We ran HSE06 hybrid DFT on Pd_i diffusion in zirconium silicate (I41/amd, no. 141) (zircon-type, doubly positive) and found that its migration energy along [0 0 1] is 0.92 eV.
We ran RPA+ on HSE06's orbitals on S migration by the interstitial mechanism in ZrO2 (monoclinic, charge +2) (remark: In earlier runs, with structures that HSE06 relaxed itself, its barrier was 2.32 eV, so r2SCAN's may not suit this or the later methods; this method missed its lab check) and found that its migration energy barrier Em within the (1 0 0) plane is 2.40 eV.
We ran HSE06 hybrid DFT on Ge_i diffusion in zinc selenide (net charge 0) and found that its migration energy (Em) for three-dimensional transport is 0.55 eV.
When Ar_i diffusion in cadmium telluride (net charge 0) is calculated with RPA+ on HSE06's orbitals (remark: this method missed its lab check), the migration energy barrier for 3D percolation is 0.88 eV.
When diffusion of calcium-site aluminum via calcium vacancies in calcium fluoride (Fm-3m, no. 225) (fluorite-type, singly negative) is calculated with r2SCAN meta-GGA, the migration energy (Em) for three-dimensional transport is 1.56 eV and the max. ETS over solute jumps is 1.28 eV.
When migration of the bromine vacancy in sodium bromide (rock-salt, singly positive) is calculated with RPA+ on r2SCAN's orbitals, the migration barrier for a nearest-neighbor hop of 4.21 Å is 0.79 eV.
We ran RPA+ on r2SCAN's orbitals on B_i diffusion in hafnium silicate (zircon-type, triply positive) (remark: this method missed its lab check) and found that its migration energy along the [0 0 1] direction is 0.60 eV.
When Ni_i diffusion in boron nitride (F-43m, no. 216) (zinc-blende, net charge 0) is calculated with r2SCAN meta-GGA, the migration energy (Em) for three-dimensional transport is 1.31 eV.
We ran r2SCAN meta-GGA on diffusion of titanium-site niobium via titanium vacancies in titanium (P63/mmc, no. 194) (hcp) and found that its 2D migration barrier in the (0 0 1) plane is 0.53 eV, its max. ETS over solute jumps is 0.29 eV, its upper limit of the migration energy for three-dimensional diffusion is 0.55 eV, its Qd is 2.76 eV, its formation energy ΔEf per vacancy is 2.34 eV and its E_bind of the vacancy-impurity complex (attractive if > 0) is 0.12 eV. Experiment gives Ti (β, Im-3m) an activation energy of diffusion of 3.0138 eV (for Nb, above about 1200 C, radioactive tracer).
We ran r2SCAN meta-GGA on Be_i diffusion in carbon (Fd-3m, no. 227) (diamond-cubic, doubly positive) and found that its migration energy (Em) for three-dimensional transport is 1.35 eV.
We ran HSE06 on a learned potential's paths on Y_i diffusion in Y3PO3 (C2/m, no. 12) (ion charge: 3, path: the easiest) and found that its migration energy is 0.87 eV.
We ran r2SCAN meta-GGA on P_i diffusion in tin dioxide (rutile, triply positive) (remark: At the lowest form or the saddle a carrier is only weakly bound, and spreads over much of the supercell; this method missed its lab check) and found that its migration energy along the [0 0 1] direction is 1.76 eV.
When Zr migration by the interstitial mechanism in SiC (4H, charge +4) is calculated with HSE06 hybrid DFT (remark: this method missed its lab check), the migration energy barrier Em within the (0 0 1) plane is 1.85 eV.
When migration of the selenium vacancy in rock-salt calcium selenide (ion charge: -2, path: the easiest) is calculated with r2SCAN+rVV10 on a learned potential's paths, the migration energy is 2.01 eV.
We ran HSE06 on a learned potential's paths on migration of the barium vacancy in WZrBaO6 (P-31c, no. 163) (ion charge: 2, path: the easiest) and found that its migration energy is 1.93 eV.
We ran r2SCAN meta-GGA on diffusion of oxygen-site fluorine via oxygen vacancies in hafnium oxide (Pca21, no. 29) (polar orthorhombic, singly positive) (remark: At the highest saddle the closed shell isn't the lowest electronic state; If the spin changes on the way, to 2 unpaired electrons, the barrier in r2SCAN could be as low as 2.42 eV; If the spin changes on the way, to 2 unpaired electrons, the barrier in HSE06 could be as low as 2.57 eV; In r2SCAN, in the smaller cell, this record's own spin lies at only 1.73 eV at the highest saddle of the path with 2 unpaired electrons) and found that its migration energy along [0 0 1] is 2.74 eV, its max. ETS over solute jumps is 2.65 eV, its upper limit on E_mig for (0 1 0) in-plane diffusion is 2.78 eV and its upper limit of the migration energy for three-dimensional diffusion is 3.46 eV.
We ran r2SCAN meta-GGA on C_i diffusion in aluminum arsenide (net charge 0, unpaired electrons: 2) (remark: The search reached its limit of time before it had tried every likely hop, so a lower path is likelier than usual; If the spin changes on the way, to 0 unpaired electrons, the barrier in r2SCAN could be as low as 0.93 eV; If the spin changes on the way, to 0 unpaired electrons, the barrier in HSE06 could be as low as 0.80 eV) and found that its migration energy (Em) for three-dimensional transport is 1.47 eV.
When Fe_i diffusion in disilicon dinitride oxide (orthorhombic, net charge 0, unpaired electrons: 2) is calculated with HSE06 hybrid DFT (remark: this method missed its lab check), the migration energy along the [0 0 1] direction is 0.54 eV.
We ran HSE06 hybrid DFT on diffusion of oxygen-site chlorine via oxygen vacancies in gallium oxide (β-phase, triply positive) (remark: The guest and the vacancy have formal charges of one sign, so they may repel, and be kept together only by the definition; this method missed its lab check) and found that its migration energy along the [0 1 0] direction is 1.93 eV.
We ran r2SCAN meta-GGA on Si_i diffusion in molybdenum disulfide (P63/mmc, no. 194) (bulk 2H, doubly positive) and found that its 2D migration barrier in the (0 0 1) plane is 1.31 eV and its upper limit of the migration energy for three-dimensional diffusion is 4.06 eV.
We ran r2SCAN meta-GGA on Ag migration by the interstitial mechanism in InGaAs2 (ordered zinc-blende, charge +1) and found that its migration energy barrier for 3D percolation is 0.32 eV.
We ran RPA+ on r2SCAN's orbitals on diffusion of zinc-site lithium via zinc vacancies in zinc oxide (triply negative) (remark: The guest and the vacancy have formal charges of one sign, so they may repel, and be kept together only by the definition; this method missed its lab check) and found that its migration energy barrier Em within the (0 0 1) plane is 1.08 eV.
When Sb migration by the interstitial mechanism in InP (zinc-blende, charge +3) is calculated with CCSD(T) embedded in RPA+, the migration energy barrier for 3D percolation is 0.89 eV.
We ran HSE06 hybrid DFT on Fe migration by the interstitial mechanism in Si3N4 (P63/m) (β-phase, charge 0, unpaired electrons: 2) and found that its migration energy along [0 0 1] is 0.40 eV.
We ran r2SCAN+rVV10 on a learned potential's paths on S migration by the vacancy mechanism in 2H-SnS2 (P-3m1) (charge: -2, path: the easiest) and found that its migration energy is 1.28 eV.
We ran HSE06 hybrid DFT on Mn_i diffusion in gallium antimonide (singly positive, unpaired electrons: 4) and found that its migration energy (Em) for three-dimensional transport is 0.25 eV.
When C migration by the interstitial mechanism in GeO2 (P42/mnm) (rutile, charge +4) is calculated with HSE06 hybrid DFT, the migration energy along [0 0 1] is 1.42 eV.
We ran HSE06 hybrid DFT on Ar migration by the interstitial mechanism in Ge (diamond-cubic, charge 0) and found that its migration energy barrier for 3D percolation is 1.33 eV.
When Zn_i diffusion in defect spinel Ti3Zn2O8 (ion charge: 2, path: the easiest) is calculated with r2SCAN on a learned potential's paths, the migration energy is 2.09 eV.
We ran r2SCAN meta-GGA on diffusion of gallium-site silicon via gallium vacancies in gallium arsenide (doubly negative) and found that its migration energy (Em) for three-dimensional transport is 2.47 eV and its max. ETS over solute jumps is 2.47 eV.
We ran r2SCAN on a learned potential's paths on Pd_i diffusion in Pd2CaSi2 (I4/mmm, no. 139) (path: the easiest) and found that its migration energy is 0.53 eV.
We ran RPA+ on r2SCAN's orbitals on migration of the bromine vacancy in rubidium bromide (rock-salt, singly positive) and found that its migration barrier for a nearest-neighbor hop of 4.90 Å is 0.69 eV.